Calculated properties

Sr2CuTeO6 (I4/m) (start: r²SCAN) was studied in G0W0@r²SCAN, where its Eg (G0W0/r2SCAN) equals 2.47 eV, its spin-conserving Eg^dir (G0W0/r²SCAN) equals 2.72 eV, its CBM spin splitting (G0W0, r²SCAN starting point) equals 0.00 eV and its VBM spin splitting from G0W0 with an r2SCAN starting point equals 0.00 eV.